Calculated properties

a free-standing (001) film of 6 cation layers cut from anatase (I41/amd) TiO2 (2×2 cell, with 8 H2O taken up on each face per 57 Å² cell) was studied in LDA on r2SCAN+rVV10 geometries (remark: not checked against measurements; these methods wrongly put other TiO2 phases below rutile), where its energy relative to bulk rutile (P42/mnm) and isolated H$_{2}$O at 0 K equals -490.7 meV per cation and its bulk transformation energy from rutile (P42/mnm) to the polymorph from which the slab was cut equals -35.8 meV per cation.